Calculated properties

The reaction Si-O + HCl → Si-Cl + H-O of one molecule with one Si-O bond in borosilicate glass with four B to 15 Si (modelled as Si30B8O72) (at one 1.62 Å bond picked as typical, with the attacked Si bonded to 4 O, and the leaving O to 2 Si at an angle of 130° to the bond, at the transition state) was studied in r2SCAN+rVV10 (remark: the glass is a bond-switching model; the highest of 2 saddles), where its Bader charge on Si at the site of attack equals 3.18 e, its Bader charge on the leaving O atom equals -1.46 e, its Bader charge q of the Cl from the incoming molecule equals -0.75 e and its net atomic charge of the transferred H from Bader analysis equals 0.66 e.

Within HSE06 hybrid DFT, a regular Ge-Ge bond with added F near the interface of GeO2 on Ge(001) (1.1 Å into the Ge from interface 1) (remark: one site in one model) is found to have a net spin magnetic moment in charge state +1 of 0.00 μB, a shortest bond length of the F atom, to Ge, charge state +1 of 1.918 Å and a Q(F) from IAO analysis, charge state +1 of -0.49 e.

Within r2SCAN+rVV10, SiMe3(NMe2) adsorbed on GaN(0001), with H on three in four of the top Ga atoms (coverage 0.95 per nm², intact) (remark: the slab has an unscreened polarization field) is found to have a q$_{ads}$ (Bader, net) of 0.11 e and a vacuum-level change caused by the adsorbate of -0.99 eV.

Al on Ti's site next to Y on Ti's site in anatase TiO2 (space group I41/amd) (charge -1, spin 1/2, about Cs symmetry) was studied in HSE06 hybrid DFT (remark: this charge is never the stable one), where its sum of Al atomic spin populations equals -0.01 electrons, its sum of O atomic spin populations equals 1.03 electrons, its sum of Ti atomic spin populations equals -0.03 electrons and its sum of Y atomic spin populations equals 0.00 electrons.